First-principles data

- rhombohedral PtTe [R-3m, no. 166], isolated sheet, 1L: LDA density of states N(E) averaged over approximately E$_F$ ± 0.2 eV 0.600 states/eV per atom
- AuGa, (001) thin film, ca. 10 Å thick, outermost gallium exchanged for tin: PBE (remark: doubtful) density of states N(E) averaged over approximately E$_F$ ± 0.2 eV 0.352 states/eV per atom